DFT results

ErTc2 (space group P63/mmc)
functional: r2SCAN
remark: has imaginary modes; without LO-TO splitting
top zone-centre optical mode: 265 cm^-1

ErS3Sc (space group #62), at 600 K
functional: r2SCAN
third-order force as a percentage of the second-order force for classical thermal displacements: 23
4ph percentage of the scattering rate of heat-carrying modes: 23
percentage of lattice thermal conductivity from wave-like tunnelling: 34

ordered BeSnAs1.5P0.5 (space group #5), at 300 K
functional: r2SCAN
phonon frequency at 50% of cumulative κ_lat (grain size 100 nm): 67 cm^-1
phonon frequency at 90% of cumulative κ_lat (grain size 100 nm): 142 cm^-1

Ba2LaO6Sb (space group #12)
functional: HSE06
ε_inf: 3.84
refraction index: 1.96
double refraction: 0.017
R (below E_g): 0.105
electronic contribution to the polarizability: 18.8 Å³ per formula unit

α-Al2S4Zn, at 600 K
functional: r2SCAN
third-order force as a percentage of the second-order force for classical thermal displacements: 22
4ph percentage of the scattering rate of heat-carrying modes: 8
percentage of lattice thermal conductivity from wave-like tunnelling: 10

AgCrMnS4 (space group #74)
functional: r2SCAN
remark: without LO-TO splitting
top zone-centre optical mode: 380 cm^-1

Mn5O8V (space group #12)
functional: r2SCAN+U
enthalpy of formation: -2.2 eV/atom

CuInPt2 (space group #123), holes
functional: r2SCAN + spin-orbit coupling
remark: The undoped crystal's own electrons and holes change the coefficient by 10 μV/K or more up to 10²¹ per cm³ at 300 K, up to 10²¹ at 600 K and up to 10²¹ at 900 K, and the second set's often at heavier doping and lower temperature too. Those values hang on the overlap, and on giving electrons and holes the same relaxation time
Seebeck coefficient (1e+18 cm⁻³ doping, 600 K): 1 μV K⁻¹
Seebeck coefficient (1e+19 cm⁻³ doping, 600 K): 1 μV K⁻¹
Seebeck coefficient (1e+20 cm⁻³ doping, 600 K): 1 μV K⁻¹
Seebeck coefficient (1e+21 cm⁻³ doping, 600 K): 1 μV K⁻¹

AgFSeSr (space group #129), at 300 K
functional: r2SCAN
ω at 50% κ_ph accumulation: 77 cm^-1
ω at 90% κ_ph accumulation: 262 cm^-1

BaMgSnSb2 (space group Cmc21)
functional: r2SCAN + spin-orbit coupling
remark: The undoped crystal's own electrons and holes change the coefficient by 10 μV/K or more up to 10²¹ per cm³ at 300 K, up to 10²¹ at 600 K and up to 10²¹ at 900 K, and the second set's often at heavier doping and lower temperature too. Those values, of which some even have their sign reversed, hang on the overlap, and on giving electrons and holes the same relaxation time. r2SCAN can close a real gap. HSE06 gives these bands no gap
n_i at 300 K: 2e+20 cm^-3
n_i at 600 K: 2.2e+20 cm^-3
n_i at 900 K: 2.5e+20 cm^-3

YbAuBi (space group P63mc)
functional: r2SCAN + spin-orbit coupling
remark: The undoped crystal's own electrons and holes change the coefficient by 10 μV/K or more up to 10²¹ per cm³ at 300 K, up to 10²¹ at 600 K and up to 10²¹ at 900 K, and the second set's often at heavier doping and lower temperature too. Those values, of which some even have their sign reversed, hang on the overlap, and on giving electrons and holes the same relaxation time. r2SCAN can close a real gap
undoped Seebeck coefficient α at 300 K (scattering rate ∝ DOS): -58 μV K⁻¹
undoped Seebeck coefficient α at 600 K (scattering rate ∝ DOS): -102 μV K⁻¹
undoped Seebeck coefficient α at 900 K (scattering rate ∝ DOS): -95 μV K⁻¹

F6GaInNi (space group #149), at 300 K
functional: r2SCAN+U
ω at 50% κ_ph accumulation: 102 cm^-1
ω at 90% κ_ph accumulation: 230 cm^-1

C3Hf2Nb (space group #164)
functional: r2SCAN
temperature coefficient of resistivity at 300 K: 0.45 % per K
77 K resistivity: 2.7 μΩ·cm
300 K resistivity of a 8 nm line along the most conductive of the three axes: 46 μΩ·cm
current-weighted MFP at 300 K: 5.7 nm
Drude lifetime τ_D at T = 300 K: 8.0 fs
κ_e (Wiedemann–Franz, 300 K): 28 W/(m·K)

Y3PO3 (space group C2/m)
functional: HSE06
ε_inf: 5.94
refraction index: 2.44
double refraction: 0.412
R (below E_g): 0.175
electronic contribution to the polarizability: 17.8 Å³ per formula unit

Sr3FeN3 (space group Cmcm)
functional: r2SCAN
centroid of the Sr-projected phonon DOS: 133 cm^-1
centroid of the Fe-projected phonon DOS: 264 cm^-1
centroid of the N-projected phonon DOS: 388 cm^-1

Cu3Sb4Tb3 (space group #220)
functional: r2SCAN
remark: signs depend on the cell's orientation
piezoelectric charge coefficient d14: -12.4 pC/N